Computed values

| Compound | Symmetry | Theory | Result |
|---|---|---|---|
| LiLaO2 | Cmcm | r2SCAN | density 5.26 g/cm³; energy above competing phases 100 meV/atom; cohesive energy 5.74 eV/atom |
| tetragonal BaAgZnP2 | I-4m2 | r2SCAN | shear modulus 23 GPa; Young's modulus 61 GPa |
| orthorhombic Cr2SnS4 | Imma | r2SCAN | density 4.16 g/cm³; energy above competing phases 90 meV/atom; cohesive energy 3.95 eV/atom; states at Fermi level 0.06 per eV per atom |
| Cs2NiGeBr6 | P-6m2 | r2SCAN | volume 33.4 Å³/atom |